Compound & Method & Remark & Effective gate work function φ_m,eff [eV] \\
\hline
a-HfO2/crystalline Nb3HfC4 interface, with 4.5 O/nm² at the interface & DFT (r2SCAN) & a learned potential made the glass; this method failed its lab check & 3.874 \\
a-HfO2/largely disordered BaNi interface, with 7 O/nm² at the interface & DFT (r2SCAN) & a learned potential made the glass; this method failed its lab check & 3.372 \\
crystalline Ir3Ta on amorphous ZrO2 with 4.5 O/nm² between them & DFT (r2SCAN) & a learned potential made the glass; this method failed its lab check & 4.945 \\
a-HfO2/crystalline WC interface, with 7 O/nm² at the interface & DFT (r2SCAN) & a learned potential made the glass; this method failed its lab check & 4.527 \\